Calculated properties

Rh (111)/B-terminated TiB2 (0001) interface; r²SCAN+rVV10 (remark: this method failed its lab check); work of separation 5.25 J/m²; work of adhesion (at most twice the metal's surface energy) 5.25 J/m²; contact angle 15 degrees